Calculated properties

When Cu2GaAlSe2S2 (space group C2, No. 5) is calculated with DFT-r2SCAN, the bulk modulus K is 78 GPa.
When BaCa3Cu (space group Pm-3m, No. 221) is calculated with DFT-r2SCAN, the bulk modulus K is 20 GPa.
When V2Mo3Ru (space group I41/amd) is calculated with DFT-r2SCAN, the bulk modulus K is 259 GPa.
We ran DFT-r2SCAN on GdZnGa (space group P63/mmc, No. 194) and found that its bulk modulus K is 77 GPa.
When Sr3AlN3 (space group P63/m) is calculated with DFT-r2SCAN, the bulk modulus K is 63 GPa.
When SnCl4·2H2O (space group Pbcn, No. 60) is calculated with r2SCAN+rVV10, the bulk modulus K is 14 GPa.
We ran DFT-r2SCAN on Mg2Ti (space group P-3m1, No. 164) and found that its bulk modulus K is 58 GPa.
We ran DFT-r2SCAN on W2MoAl (space group Ama2) and found that its bulk modulus K is 256 GPa.
We ran DFT-r2SCAN on In2Ir2O7 (space group Fd-3m, No. 227) and found that its bulk modulus K is 217 GPa.
When ZnMnTe2 (space group R3m, No. 160) is calculated with r2SCAN+rVV10, the bulk modulus K is 47 GPa.
When SnP2Se6 (space group R3, No. 146) is calculated with r2SCAN+rVV10, the bulk modulus K is 22 GPa.
We ran DFT-r2SCAN on Cd4Be3Si3O12Se (space group P-43n, No. 218) and found that its bulk modulus K is 122 GPa.
When LiW6CCl18 (space group P1, No. 1) is calculated with r2SCAN+U, the bulk modulus K is 12 GPa.
We ran DFT-r2SCAN on Ba(ClO4)2 (space group Fddd, No. 70) and found that its bulk modulus K is 40 GPa.
We ran r2SCAN+rVV10 on AgMg2GeSe4 (space group I-42m, No. 121) and found that its bulk modulus K is 49 GPa.
When Hf2PdSi2 (space group C2/m, No. 12) is calculated with DFT-r2SCAN, the bulk modulus K is 172 GPa.